FrCs<sub>3</sub>Pt<sub>2</sub>H<sub>4</sub> (space group Amm2, No. 38) by DFT-HSE06 (remark: doubtful: it includes the strain energy of another functional's geometry) → E<sub>mix</sub> (ref. Fr<sub>2</sub>PtH<sub>2</sub> and Cs<sub>2</sub>PtH<sub>2</sub>, both I4/mmm) 0.551 meV per atom